Computed values

Within DFT-r2SCAN, Fe6NbGe6 (space group P6/mmm) is found to have a frequency of the highest phonon mode of 337 cm⁻¹, a mean phonon frequency of 193 cm⁻¹, a Debye temp. (from avg. phonon frequency) of 371 K, a maximum phonon gap of 0 cm⁻¹, a vibrational zero-point energy of 35.9 meV/atom and a specific heat cv at 298 K of 0.347 J/g·K. Holes in PtFeZr2Sb2 (space group I-42d) was studied in r2SCAN with spin–orbit coupling (remark: The undoped crystal's own electrons and holes change the coefficient by 10 μV/K or more up to 10¹⁸ per cm³ at 900 K, and the second set's often at heavier doping and lower temperature too. Those values hang on the gap, and on giving electrons and holes the same relaxation time. HSE06 gives these bands a gap of 1.54 eV), where its Seebeck coefficient at 300 K and a carrier concentration of 1e+18 cm⁻³ equals 685 uV/K, its Seebeck coefficient at 300 K and a carrier concentration of 1e+19 cm⁻³ equals 487 uV/K, its Seebeck coefficient at 300 K and a carrier concentration of 1e+20 cm⁻³ equals 295 uV/K and its Seebeck coefficient at 300 K and a carrier concentration of 1e+21 cm⁻³ equals 127 uV/K.